Simulation summary

Within r²SCAN+rVV10, cubic YAuPb [F-43m] is found to have a theoretical density of 10.59 g/cm^3, a signed distance to the hull of all other phases (positive above) of -87 meV per atom, a crystal binding energy relative to isolated atoms of 4.56 eV atom⁻¹ and a DOS(EF) of 0.04 per eV per atom. cubic Li2MgIr [F-43m] was studied in r2SCAN meta-GGA, where its theoretical density equals 6.55 g/cm^3, its crystal binding energy relative to isolated atoms equals 3.14 eV atom⁻¹ and its DOS(EF) equals 0.32 per eV per atom. orthorhombic Ta3WB4 (001) [Amm2] was studied in r2SCAN meta-GGA, where its r²SCAN barrier height ΔE‡ for dissociating adsorbed H2O equals 0.80 eV, its r²SCAN barrier height Eb for dissociative chemisorption of gaseous H2O equals 0.07 eV, its r2SCAN energy of H2O fragments coadsorbed on neighboring sites equals -0.94 eV, its r²SCAN adsorption energy E_ads of molecularly adsorbed H2O equals -0.73 eV and its ETS(H2O dissociation, r²SCAN) equals 0.07 eV. Within r2SCAN meta-GGA, orthorhombic Zr5Ga2Si [Cmcm] is found to have a ΔEf of -0.69 eV atom⁻¹. Within r²SCAN+rVV10, monoclinic nickel diselenide [P2/m] is found to have a magnetic moment per atom of 0.00 μB per atom. tetragonal LiBiO2 [P4/nmm] was studied in r²SCAN+rVV10, where its ΔEf equals -1.58 eV atom⁻¹. MgI2 [P42/nmc] was studied in DD-RSH-CAM with spin-orbit coupling, where its computed bandgap energy equals 5.43 eV. rhombohedral Li3Ba3Zn2P2 (0001) [R3m] was studied in RPBE, where its RPBE ΔE_ads(*H) equals -0.45 eV, its RPBE ΔE_ads(*N) equals -0.52 eV and its RPBE adsorption energy difference E_ads(H) − E_ads(N) equals 0.07 eV.